Simulation summary

crystal, theory, remark, minimum energy thermochemically required for the reaction at 0 K [eV]
the gas-phase dissociative electron attachment e⁻ + Mo(EtCp)(CO)2(NO) → Mo(EtCp)(CO)(NO)⁻ + CO, r2SCAN-D4//ωB97X-D3(BJ), not checked against measurements, 0.92
gas-phase dissociative electron attachment e⁻ + TiCl2(OEt) → TiCl(OEt) + Cl⁻, CCSD(T)//ωB97X-D3(BJ), not checked against measurements, 1.30
the gas-phase dissociative ionization e⁻ + Si(allyl)Me3 → Si(allyl)Me2 + CH3⁺ + 2 e⁻, CCSD(T)//ωB97X-D3(BJ), not checked against measurements, 13.71
the gas-phase dissociative electron attachment e⁻ + PtCp(OH) → Pt(OH)⁻ + Cp, r2SCAN-D4//ωB97X-D3(BJ), not checked against measurements, 1.66
electron-induced heterolytic dissociation FeBr₂(CO)₂ → FeBr₂(CO)⁻ + CO⁺ in the gas phase, r2SCAN-D4//ωB97X-D3(BJ), not checked against measurements, 11.74
TiI(g) + e⁻ → Ti⁻(g) + I(g), ωB97M-V//ωB97X-D3(BJ), "not checked against measurements; includes a large, rough spin-orbit shift", 2.79
the gas-phase ion-pair formation e⁻ + GeOCl → GeCl⁺ + O⁻ + e⁻, B2GP-PLYP-D3(BJ)//ωB97X-D3(BJ), not checked against measurements, 9.83
gas-phase dissociative ionization e⁻ + Mo(iPrCp)2 → Mo(iPrCp) + iPrCp⁺ (rearranged) + 2 e⁻, ωB97M-V//ωB97X-D3(BJ), not checked against measurements, 12.64